First-principles data

* wurtzite MgO, lattice fixed to that of ZnO: TPSS directionally averaged hole effective mass (harmonic mean) 1.039 m_0
* ordered LiTa0.5Nb0.5O3 (C2/m): GGA-PBE directionally averaged hole effective mass (harmonic mean) 1.628 m_0, ΔE relative to the C2 configuration -0.744 meV per atom
* InGaAlAs3 (P3m1): LAK directionally averaged hole effective mass (harmonic mean) 0.162 m_0
* geikielite (MgTiO3) (R-3): WC (remark: doubtful) directionally averaged hole effective mass (harmonic mean) 2.232 m_0
* BiSbO4 (P21/c), -4.5% biaxial strain in the (001) plane, other dimensions held: PBE+D3(BJ) directionally averaged hole effective mass (harmonic mean) 1.258 m_0
* 24R-SiC, sheared by +2.4% between the [0001] and [1-100] axes: DFT-LDA directionally averaged hole effective mass (harmonic mean) 0.629 m_0, E_strained − E_unstrained 3.018 meV per atom, τ_shear 3.934 GPa [expt.: unstrained SiC (4H, P63mc): hole mass = 1 m_e (300 K)]
* matlockite-type BiOBr, uniaxially strained by -0.75% along [100]: rev-vdW-DF2 (remark: doubtful) directionally averaged hole effective mass (harmonic mean) 1.077 m_0
* Sb4S2TeSeI4 (Pm), sheared by +3.6% between the [010] and [100] axes: PBE+D4 directionally averaged hole effective mass (harmonic mean) 1.962 m_0, E_strained − E_unstrained 0.785 meV per atom, τ_shear 0.224 GPa
* KInS2 (R-3m): GGA-PBEsol directionally averaged hole effective mass (harmonic mean) 0.667 m_0
* Ge3N4 (P31c), (0001)-plane biaxial strain: +2%, cell clamped out of plane: r²SCAN (remark: doubtful) directionally averaged hole effective mass (harmonic mean) 1.348 m_0
* ordered W0.75Mo0.25S0.5Se1.5 (Pm), uniaxially strained by +3% along [010]: PBE+D3(BJ) directionally averaged hole effective mass (harmonic mean) 0.760 m_0, E_strained − E_unstrained 9.478 meV per atom, tension-positive uniaxial stress 5.255 GPa
* ordered Ge0.5Si0.5O2 (P21), at 2 gigapascals: GGA-PBEsol (remark: doubtful) directionally averaged hole effective mass (harmonic mean) 3.439 m_0